compound  theory  remark  interlayer normal stiffness [GPa/nm]
BL SbAsO4  r²SCAN+rVV10  this method failed a lab check: normal stiffness  102